{"formula": "LaPd4Sn2", "sg": "#136", "case": "(100)-oriented surface, t_film = 8.0 Å", "xc": "MS0", "remark": "doubtful: it includes the strain energy of another functional's geometry", "surface energy σ [J/m²]": 1.1}
{"formula": "Rb2CdFCl3", "sg": "#71", "case": "(010)-oriented surface, t_film = 12.9 Å", "xc": "DFT (PBEsol)", "surface energy σ [J/m²]": 0.2}
{"formula": "PtTe5", "sg": "#65", "case": "(100)-oriented surface, t_film = 6.2 Å", "xc": "DFT (PBEsol)", "surface energy σ [J/m²]": 0.6}
{"formula": "Mg2Cd2HgTe5", "sg": "Imm2", "case": "(100) surface, 9.2 Å film", "xc": "HSE06 hybrid DFT", "surface energy σ [J/m²]": 0.2}
{"formula": "RuSeTe", "sg": "#198", "case": "(001)-oriented surface, t_film = 9.2 Å", "xc": "r2SCAN meta-GGA", "surface energy σ [J/m²]": 1.0}
{"formula": "HgZn2Se3", "sg": "#9", "case": "(010)-oriented surface, t_film = 18.5 Å", "xc": "r2SCAN+rVV10", "remark": "doubtful: it includes the strain energy of another functional's geometry", "surface energy σ [J/m²]": 0.4}
{"formula": "Au7Cu2", "sg": "#189", "case": "(10-10)-oriented surface, t_film = 20.0 Å", "xc": "vdW-DF-cx", "remark": "doubtful: it includes the strain energy of another functional's geometry", "surface energy σ [J/m²]": 1.6}
{"formula": "ordered Ga0.75Al0.25As0.75Sb0.25", "sg": "#160", "case": "(11-20)-oriented surface, t_film = 10.2 Å", "xc": "PBEsol+D3(BJ)", "remark": "doubtful: it includes the strain energy of another functional's geometry", "surface energy σ [J/m²]": 0.9}
{"formula": "Mg4In3", "sg": "#176", "case": "(0001)-oriented surface, t_film = 13.2 Å", "xc": "r2SCAN meta-GGA", "surface energy σ [J/m²]": 0.4}
{"formula": "silver nickelate", "sg": "#15", "case": "(001)-oriented surface, t_film = 9.9 Å", "xc": "DFT (PBEsol)", "surface energy σ [J/m²]": 0.6}
{"formula": "Mg5Y", "sg": "#123", "case": "(101)-oriented surface, t_film = 6.7 Å", "xc": "DFT (PBEsol)", "surface energy σ [J/m²]": 0.9}
{"formula": "TiNiGe2", "sg": "P4/nmm", "case": "(100) surface, 3.7 Å film", "xc": "r2SCAN meta-GGA", "remark": "doubtful: it includes the strain energy of another functional's geometry", "surface energy σ [J/m²]": 1.2}
{"formula": "PuOs2Si2", "sg": "I4/mmm", "case": "(100) surface, 6.1 Å film", "xc": "MACE-MPA-0 (machine-learned potential)", "surface energy σ [J/m²]": 2.2}
{"formula": "yttrium monoxide", "sg": "#166", "case": "(11-20)-oriented surface, t_film = 10.7 Å", "xc": "SevenNet-0 (machine-learned potential)", "surface energy σ [J/m²]": 0.6}
{"formula": "Sc3C", "sg": "R-3m", "case": "(11-20) surface, 4.9 Å film", "xc": "HSE06 hybrid DFT", "remark": "doubtful: it includes the strain energy of another functional's geometry", "surface energy σ [J/m²]": 1.6}
{"formula": "Au3GaSn", "sg": "#11", "case": "(010)-oriented surface, t_film = 8.4 Å", "xc": "DFT (PBEsol)", "surface energy σ [J/m²]": 0.8}
{"formula": "HfZrCoNi", "sg": "#38", "case": "(110)-oriented surface, t_film = 7.6 Å", "xc": "HSE12s", "remark": "doubtful: it includes the strain energy of another functional's geometry", "surface energy σ [J/m²]": 2.0}
{"formula": "Sr2ScBiO6", "sg": "#14", "case": "(010)-oriented surface, t_film = 8.7 Å", "xc": "HSE06 hybrid DFT", "surface energy σ [J/m²]": 1.2}
{"formula": "NiAgAl3", "sg": "#160", "case": "(11-20)-oriented surface, t_film = 7.1 Å", "xc": "r2SCAN meta-GGA", "surface energy σ [J/m²]": 1.2}
{"formula": "ordered NaNbSe1.5S0.5", "sg": "#156", "case": "(11-20)-oriented surface, t_film = 5.2 Å", "xc": "DFT (PBEsol)", "surface energy σ [J/m²]": 1.0}
{"formula": "CsRb3Au4", "sg": "R-3m", "case": "(10-10) surface, 8.3 Å film", "xc": "PET-OMat-S (machine-learned potential)", "surface energy σ [J/m²]": 0.1}
{"formula": "ordered ScSe0.5S0.5", "sg": "#194", "case": "(11-20)-oriented surface, t_film = 9.2 Å", "xc": "r2SCAN meta-GGA", "surface energy σ [J/m²]": 1.1}
{"formula": "BaAg2InSe4", "sg": "#121", "case": "(100)-oriented surface, t_film = 10.8 Å", "xc": "DFT-LDA", "remark": "doubtful: it includes the strain energy of another functional's geometry", "surface energy σ [J/m²]": 0.5}
{"formula": "Mg2Au2Ag3", "sg": "#12", "case": "(100)-oriented surface, t_film = 8.8 Å", "xc": "MACE-MPA-0 (machine-learned potential)", "surface energy σ [J/m²]": 0.9}